compound & system & theory & Sc-N distance (bond that the reaction breaks) [Å] & Sc-N Mayer bond order (bond that the reaction breaks) & Al-Cl distance (bond that the reaction breaks) [Å] & Al-Cl Mayer bond order (bond that the reaction breaks) & Sc-Cl distance (bond that the reaction forms) [Å] & Sc-Cl Mayer bond order (bond that the reaction forms) \\
\hline
product complex of the gas-phase ligand exchange Sc(Me-amd)Cp2 + AlCl3 → ScCp2Cl + Al(Me-amd)Cl2 & singlet; Me-amd: N,N'-dimethylacetamidinate & ωB97X-D3(BJ) & 4.37 & 0.00 & 2.34 & 0.56 & 2.54 & 0.61 \\